Simulation summary

Task: estimate the PBEsol result for NiCoLa2O6 [R-3] (remark: doubtful: the moment doesn't fit the electron count, so bands are partly filled on this k-mesh).
Answer: density of states within about 0.4 eV of the Fermi level 0.532 states/eV per atom, spin polarisation near the Fermi level -46.94 % and largest spin moment on one atom 0.991 μB

Q: What does PBEsol give for a silver dopant on a gold site (Ag_Au) (site 2 of 2) in Au4Ta [C2/m] (1 out of 24)?
A: The density of states within about 0.4 eV of the Fermi level is 0.654 states/eV per atom.

Q: What does PBEsol+SOC give for the (001) surface of GdNbO4 [I41/a] (5.5 Å film)?
A: The net magnetic moment is 1.16 μB/atom.

Task: estimate the HSE06 result for a neutral O interstitial in KRhTe2 [R-3m] (28-atom cell, from the pure elements) (remark: doubtful: it includes the strain energy of another functional's geometry).
Answer: formation energy -1.65 eV

Q: What does vdW-DF2 give for a (010)-oriented surface of CuPdLa2 [Amm2] (3.9 Å thin film)?
A: The density of states within about 0.2 eV of the Fermi level is 1.387 states/eV per atom.

Q: What does PBEsol give for a (110)-oriented surface of schreibersite (NiFe2P) (12.5 Å thin film)?
A: The surface energy is 1.85 J/m2.

Task: estimate the vdW-DF2 result for the (010) surface of NiCu5 [Amm2] (5.0 Å film).
Answer: work function 4.83 eV

Task: estimate the AM05 result for a bismuth dopant on a zirconium site (Bi_Zr) (8-fold site) in D88 Zr5Si3 (3.33% Bi doping).
Answer: density of states within about 0.4 eV of the Fermi level 0.581 states/eV per atom

Q: What does LDA give for Nb3Ti3Ge2Si [P-62m] (remark: doubtful: it includes the strain energy of another functional's geometry)?
A: The formation energy is -0.66 eV/atom.

Task: estimate the r²SCAN+D3(BJ)-ATM result for GaAuZr [F-43m].
Answer: mean electron effective mass 0.45 m_e

Task: estimate the r2SCAN result for a neutral Cs vacancy (8-fold site) in Cs3CuF6 [P-1] (30-atom cell).
Answer: net spin moment of the cell 5 μB and largest spin moment on one atom 1.113 μB

Task: estimate the r2SCAN result for a (101)-oriented surface of Hf2Ge [I4/mcm] (4.1 Å thin film).
Answer: mean distance to the nearest neighbour 2.768 Å, distance between the film's outermost nuclei 2.533 Å and shortest distance between two atoms 2.754 Å